reaction of adsorbed Rh(CH₂CHCH₂)₃ with adsorbed O to give adsorbed Rh(CH₂CHCH₂)₂(CH₂CHCH) and adsorbed OH on Rh(111) pre-covered with 10.2 O atoms per nm², 1.57 nm² cell | optB88-vdW//rev-vdW-DF2 (remark: the same calculation in rev-vdW-DF2 missed its lab check on clean surfaces' barriers) | activation barrier from the separately adsorbed reactants: 1.63 eV
reaction CH4* → CH3* + H* on Al-terminated RuAl(100) precovered with 7.4 CH3 per nm², 1.07 nm² cell | RPBE//rev-vdW-DF2 (remark: not checked against measurements; the layer rearranges into a higher form than its reference, and a lower one may exist) | reaction energy (each species adsorbed separately): 1.45 eV
a (001) superlattice of rutile TiO2 and SiO2, 7 and 1 cation planes in turn, stress-free, space group C2/m | LDA (remark: not checked against measurements) | calculated band gap: 1.72 eV
free-standing 1T-PtSe₂ monolayer with Os at the Pt site | HSE06 (remark: such values missed their lab check) | transition level above valence band (0/-1): 1.19 eV | transition level below conduction band (0/-1): 0.79 eV | transition level relative to the vacuum level (0/-1): -4.94 eV | transition level above valence band (-1/-2): 2.39 eV | transition level below conduction band (-1/-2): -0.41 eV | transition level relative to the vacuum level (-1/-2): -3.74 eV
Si, substitutional yttrium dopant, net spin 1 μB at charge 0 and 0 μB at charge -1 | HISS (remark: this method missed its lab check) | transition level above valence band (0/-1): 0.74 eV | transition level below conduction band (0/-1): 0.67 eV
isolated neutral Ne–V diatomic system, lowest electronic state found, head-on collision, by centre-of-mass energy | scalar-relativistic ωB97M-V (remark: not checked against measurements) | distance of closest approach (at 1000 eV): 0.4003 Å | distance of closest approach (at 3000 eV): 0.2474 Å
stack of SiO2 on Si3N4, interface 2 | r2SCAN (remark: one small model of the interface; the same calculation in HSE06 missed its lab check) | valence band offset (VBM of amorphous Si3N4 less that of amorphous SiO2): 2.10 eV | conduction band offset (CBM of amorphous SiO2 less that of amorphous Si3N4): 0.71 eV
clean (0001) facet of Ru, reaction HfCp2Cl2 → C10H9Cl2Hf* + H* (by C-H scission; HfCp2Cl2 = dichlorobis(cyclopentadienyl)hafnium), 1.01 nm² cell, gas at 10 Pa | transition-state theory on r²SCAN+rVV10 (remark: this method missed its lab check on sticking probabilities; a higher saddle may lie on the way; a lower path may exist; assumes that the H is carried off; other bonds change too; with estimated vibrations) | log10 of the net rate per site in s⁻¹, ignoring competing reactions (150 °C): 4.1 | log10 of the net rate per site in s⁻¹, ignoring competing reactions (250 °C): 4.1 | log10 of the net rate per site in s⁻¹, ignoring competing reactions (350 °C): 4.0 | log10 of the net rate per site in s⁻¹, ignoring competing reactions (450 °C): 4.0
a-InGaZnO₄ at a low density of 4.75 g/cm³, Zn atom (bonded to 4 O; 3.48 Å from the defect) at an O vacancy (charge 0; the missing O was bonded to 3 In and 1 Ga; nearest metals In at 2.0 Å, Ga at 2.0 Å, In at 2.2 Å, In at 2.5 Å and Zn at 3.5 Å) | HSE06 on r²SCAN geometries (remark: such values missed their lab check; a learned potential made the glass) | quadrupole coupling C_Q of ⁶⁷Zn: -16.8 MHz
the gas-phase dissociative ionization e⁻ + Sn(OtBu)2 → Sn(OtBu)⁺ + OtBu + 2 e⁻ | PBE0-D3(BJ)//ωB97X-D3(BJ) (remark: not checked against measurements) | thermochemical threshold energy at 0 K: 9.67 eV
pristine TiN(100), MoCl5 adsorbed on a full inhibitor layer of methanethiol (bound by MeSH → CH3S* + ½ H2; 6.2 per nm²), 1.78 nm² cell, gas at 10 Pa | transition-state theory on r²SCAN+rVV10 (remark: not checked against measurements; it binds more strongly between the inhibitors; its electronic state is in doubt; the adsorbed precursor is ionized, so this holds only at about one per cell; with estimated vibrations) | log10 of the equilibrium fractional coverage by the intact molecule, ignoring reactions (400 °C): -2.1
the reaction Ta((CH3)3CNH)(NH2)* → Ta((CH3)3CNH2)(NH)* on N-terminated ε-TaN(10-11) | optB88-vdW//rev-vdW-DF2 (remark: the same calculation in rev-vdW-DF2 missed its lab check) | activation barrier from the adsorbed reactant: 1.78 eV
isolated neutral Ru–Sn diatomic system, lowest electronic state found | scalar-relativistic r²SCAN | highest occupied orbital energy (0.35 Å apart): -5.14 eV | highest occupied orbital energy (0.4 Å apart): -4.93 eV | highest occupied orbital energy (0.45 Å apart): -4.25 eV | highest occupied orbital energy (0.5 Å apart): -5.54 eV | highest occupied orbital energy (0.6 Å apart): -3.53 eV | highest occupied orbital energy (0.7 Å apart): -4.77 eV
β-Si₃N₄(0001) substrate with reactive-site densities of 6.0 NH₂/nm² and 6.0 NH/nm², reaction N-Hf(NEtMe)3* + NH3 → N-Hf(NH2)(NEtMe)2* + HNEtMe (co-reactant's ligand exchange; following N-H* + Hf(NEtMe)4 → N-Hf(NEtMe)3* + HNEtMe; the grafted Hf is bonded to one NH and one NH2 of the surface), 1.50 nm² cell | transition-state theory on r²SCAN+rVV10 (remark: this method missed its lab check on barriers) | log10 of the rate of crossing the barrier in s⁻¹ (from the gas at 1 Torr, per free site, 100 °C): -0.4 | log10 of the rate of crossing the barrier in s⁻¹ (from the gas at 1 Torr, per free site, 200 °C): 0.2 | log10 of the rate of crossing the barrier in s⁻¹ (from the gas at 1 Torr, per free site, 300 °C): 0.6 | log10 of the rate of crossing the barrier in s⁻¹ (from the gas at 1 Torr, per free site, 400 °C): 0.9 | log10 of the rate constant of crossing the barrier in s⁻¹ (from the adsorbed state, 100 °C): 1.8 | log10 of the rate constant of crossing the barrier in s⁻¹ (from the adsorbed state, 200 °C): 4.2
a-InGaZnO (In:Ga:Zn = 1:4:1), Ga atom (bonded to 4 O; to 5 O without the defect; 3.41 Å from the defect) at an O vacancy holding one H (charge +1; as H on metal; the missing O was bonded to 1 In and 2 Ga; nearest metals Ga at 1.7 Å, Ga at 1.9 Å, In at 2.2 Å, Ga at 3.4 Å and In at 3.4 Å) | LAK on r²SCAN geometries (remark: such values missed their lab check; a learned potential made the glass) | quadrupole coupling C_Q of ⁷¹Ga: 15.5 MHz
gas-phase dissociation TiEtCl2⁺ → TiCl2 + C2H5⁺ | ωB97M-V//ωB97X-D3(BJ) (remark: not checked against measurements) | dissociation energy at 0 K: 2.57 eV
F_O defect in a-In-Ga-O (In/Ga = 2/1), at an O site originally bonded to Ga at 1.84 Å, In at 2.11 Å, In at 2.20 Å | HISS (remark: a learned potential made the glass; not checked against measurements; one site in one model) | reaction energy of filling the O vacancy (negative if favourable) (from ½F2, charge 0 when empty and +1 when filled, Fermi level at the conduction band minimum): -4.87 eV | reaction energy of filling the O vacancy (negative if favourable) (from ½F2, charge +2 when empty and +1 when filled, Fermi level at the conduction band minimum): -3.90 eV
silylation channel of the gas-phase SiCl(CH₃)₃ + Si₂H₆ reaction leading to CH₃Si(CH₃)₂SiH₃ + SiH₃Cl | ωB97X-D3(BJ) | Si-Cl distance (reacting bond in the first reactant): 2.08 Å | Si-Cl Mayer bond order (reacting bond in the first reactant): 1.09 | Hirshfeld charge on the Si in the first reactant: 0.39 e | Si-Si distance (reacting bond in the second reactant): 2.33 Å | Si-Si Mayer bond order (reacting bond in the second reactant): 0.95 | Hirshfeld charge on the Si at the reaction site in the second reactant: 0.2 e
hydroxylated m-HfO₂(1̄11) slab with 2.3 singly coordinated and 2.3 bridge-bonded OH groups per nm² of surface, Si atom (bonded to 4 O, and to 2 O of the surface) of intact adsorbed Si(OEt)4, coverage 0.76 per nm² | r²SCAN ΔSCF on r²SCAN+rVV10 geometries (remark: not checked against measurements) | core-level Si 2p3/2 binding-energy shift (relative to Si bonded to 4 O in gaseous Si(OEt)4): -0.06 eV | initial-state part of the Si 2p3/2 shift (relative to Si bonded to 4 O in gaseous Si(OEt)4): 1.40 eV | final-state (screening) part of the Si 2p3/2 shift (relative to Si bonded to 4 O in gaseous Si(OEt)4): -1.46 eV
the gas-phase reaction [Ti(NCO)4]2 → 2 Ti(NCO)4 | r²SCAN-D4//PBE0-D3(BJ) (remark: not checked against measurements) | dissociation enthalpy at 298 K: 43.4 kJ/mol
gaseous NiF(acac)⁻, doublet, anion of: (acetylacetonato)fluoronickel | ωB97X-D3(BJ) | Ni-F distance: 1.870 Å | Ni-O distance (center to ligand): 2.009 Å | smallest F-Ni-O angle: 134 degrees | largest F-Ni-O angle: 135 degrees | O-Ni-O angle: 91 degrees
O-bonded Hi⁺ at the (112̄0) 180° domain wall in w-ZnO, the armchair inversion boundary, charge +1, one defect per 116 Å² of wall, wall moving held flat | r²SCAN on r²SCAN+rVV10 geometries (remark: not checked against measurements) | barrier for the same area of wall without the defect: 0.966 eV
pseudomorphic Ag film on Rh(100) | PBEsol (remark: the same calculation in r2SCAN+rVV10 missed its lab check on wetting) | energy per atom to add monolayer 1 from the unstrained bulk metal (negative if it wets): -0.42 eV | energy per atom to add monolayer 2 from the unstrained bulk metal: 0.04 eV | energy per atom to add monolayer 3 from the unstrained bulk metal: 0.07 eV | change in surface energy from the first monolayer, against the bulk metal: -0.94 J/m² | binding energy per atom of the first monolayer against free atoms (positive if bound): 3.51 eV | energy per atom to bury the first monolayer under the substrate's top layer: 1.15 eV
Ca in place of Al at the 180° domain wall on (10-10) in wurtzite AlN, the zigzag inversion boundary IDB*, charge -1, one defect per 185 Å² of wall | r²SCAN on r²SCAN+rVV10 geometries (remark: not checked against measurements; uncorrected for its images' field, which can attract the wall) | binding energy to the wall (positive if they attract): 0.136 eV | size of its energy difference between the two domains: 0.000 eV